{"formula": "PtAl", "sg": "P213", "case": "free-standing 1.03 nm thick (110) film, 18 atomic layers, both faces Al-terminated and cut 0.65 Å above the next Al/Pt layer, 300 K, current along [1-10]", "xc": "r2SCAN", "remark": "not checked against measurements", "ballistic electrical conductance per unit width with a rigid -0.2 eV shift of the Fermi level [G₀/nm]": 5.97, "ballistic electrical conductance per unit width with a rigid -0.1 eV shift of the Fermi level [G₀/nm]": 5.67, "ballistic electrical conductance per unit width with a rigid +0.1 eV shift of the Fermi level [G₀/nm]": 5.04, "ballistic electrical conductance per unit width with a rigid +0.2 eV shift of the Fermi level [G₀/nm]": 4.84}
{"formula": "Zn-O bond cleavage in Zn(OH)(H2O)2-OGa(OH)2(H2O) (a cluster model for In, Ga, Zn or Sn oxides such as IGZO or ITO) by HF2⁻ in aqueous solution", "case": "3 further explicit waters, etchant at 1 mol/L, a path on which the metal first binds the new group", "xc": "ωB97M-V/C-PCM//B3LYP-D4", "remark": "this method missed its lab check; the change with temperature is unreliable; the metal has fewer neighbors than in many solids, so may react far more easily than its film; the metal may hold too few waters; ωB97M-V's barriers on metals are below measured ones; forms with a further bridge, which can be much lower, were left out", "log10(k_Eyring/s⁻¹) per bond at 80 °C with 1 mol/L etchant": 10.3}